With r2SCAN molecular dynamics, we obtain for the recoil ejection of HfBr from the surface of amorphous HfO₂ with 6.7 OH per nm², then with OH replaced by Br at 0.8 per nm² (T = 0 K, supercell area 1.19 nm², one trajectory following a 15.79 eV outward normal recoil of the whole HfBr species, with its Hf atom 2.37 Å deeper than the topmost atom and 6 Hf–O bonds to the surface) (remark: may be off, as the trajectory didn't conserve energy well; a learned potential made the glass) an angle of its flight from the normal (as the HfBr(OH)4 comes clear) of 10 degrees, a kinetic energy of its lateral motion (as the HfBr(OH)4 comes clear) of 0.10 eV, a kinetic energy of its rotation and vibration (as the HfBr(OH)4 comes clear) of 1.44 eV, a kinetic energy of the slab (as the HfBr(OH)4 comes clear) of 0.98 eV and a largest displacement in the slab (as the HfBr(OH)4 comes clear) of 0.93 Å.